{"compound": "hexagonal GeO2", "system": "Ga at the Ge position (Ga(Ge))", "method": "DFT-r2SCAN", "nearest-neighbour distance dNN of Ga (neighbour: O), charge +3 [Å]": 1.76, "Ga off-site displacement, q = +3 [Å]": 2.05, "nearest-neighbour distance dNN of Ga (neighbour: O), charge 0 [Å]": 1.79, "Ga off-site displacement, q = 0 [Å]": 0.26}
{"compound": "alpha-SnO", "system": "Ga at the Sn position (Ga(Sn))", "method": "DFT-HSE06", "nearest-neighbour distance dNN of Ga (neighbour: O), charge -1 [Å]": 2.21, "Ga off-site displacement, q = -1 [Å]": 0.02}
{"compound": "cubic Y2O3", "system": "Ga at the Y position (Ga(Y)), at the 8a Wyckoff position with 6 O nearest neighbours, average distance 2.28 Å", "method": "DD-RSH-CAM", "remark": "this charge state isn't settled", "nearest-neighbour distance dNN of Ga (neighbour: O), charge 0 [Å]": 2.10, "Ga off-site displacement, q = 0 [Å]": 0.01, "nearest-neighbour distance dNN of Ga (neighbour: O), charge -2 [Å]": 2.55, "Ga off-site displacement, q = -2 [Å]": 0.02}
{"compound": "YAG (Al5Y3O12)", "system": "Ga at the Y position (Ga(Y))", "method": "DFT-HSE06", "nearest-neighbour distance dNN of Ga (neighbour: O), charge +3 [Å]": 1.92, "Ga off-site displacement, q = +3 [Å]": 0.69, "nearest-neighbour distance dNN of Ga (neighbour: O), charge +2 [Å]": 1.97, "Ga off-site displacement, q = +2 [Å]": 0.61, "nearest-neighbour distance dNN of Ga (neighbour: O), charge +1 [Å]": 1.93, "Ga off-site displacement, q = +1 [Å]": 0.68}